Crystal, Symmetry, Case, Functional, Computed largest gap near E_F [eV], Computed energy gap between occupied and unoccupied states [eV], lab value
Li2O, "Pnma, orthorhombic", "Au_Li (4-fold site), 1 in 32", DFT-PBEsol, 4.229, 4.229, undoped Li2O (Fm-3m): band gap 8.0 eV (single crystal)